Computed values

1. Cd2 S1 Se4 Te5 Zn8 [Pm, no. 6]: PBE (remark: doubtful: it includes the strain energy of another functional's geometry) excess enthalpy over a mechanical mixture of Cm CdZn₄S₃Se₂ and Cm CdZn₄Te₃Se₂ -0.818 meV per atom